Calculated properties

Cu surface vacancy on C2/m CuAl(001) with Al/Cu termination, cut: ideal, termination: lowest energy, cell angle β: 125°
functional: DFT (r2SCAN)
remark: not checked against measurements
E$_{form}$^eff (T = 300 °C, vs. bulk crystal at exact stoichiometry): 0.21 eV

N_O in low-density a-InGaZnO$_4$ (5.53 g/cm³), charge +1, as N bonded to an O, with O bonded to In at 2.20 Å, In at 2.32 Å, and N bonded to In at 2.16 Å, In at 2.17 Å, In at 2.25 Å
functional: DFT (r2SCAN)
remark: a learned potential made the glass
bond length d(O-N): 1.497 Å
wavenumber of the highest harmonic normal mode of the defect in a frozen host: 786 1/cm
Bader charge q$_{Bader}$ of that O: -0.88 e
Bader charge q$_{Bader}$ of that N: -0.85 e